Calculated properties

At the vdW-DF3-opt2 level, Zr4PSBr4 (P-3m1, no. 164) shows a magnetic moment of 0.00 μB/atom.